Sc2GeCl2 (space group R-3m)
functional: r²SCAN+D3(BJ)
volumetric mass density: 3.484 g/cc
⟨d$_{NN}$⟩: 2.651 angstrom
a-axis lattice constant: 3.767 angstrom
c-axis length: 27.16 angstrom
mean distance between the scandium site and the 6 closest atoms: 2.659 angstrom

Ti$_2$ZrSnS$_8$ (space group P2/m, monoclinic)
functional: r²SCAN+rVV10
volumetric mass density: 3.656 g/cc
⟨d$_{NN}$⟩: 2.463 angstrom
a-axis lattice constant: 5.822 angstrom
unit cell dimension b: 7.104 angstrom
c-axis length: 6.173 angstrom
conventional unit-cell parameter β: 90.39 °